DFT results

With HSE06 hybrid DFT, we obtain for MnFe2Pd3 in P4/mmm (constrained to the MnFe2Co3 lattice) (remark: doubtful: the result may have an error that comes from the set-up or the analysis) a lowest zone-centre optic mode frequency (negative when imaginary) of -171.6 cm⁻¹.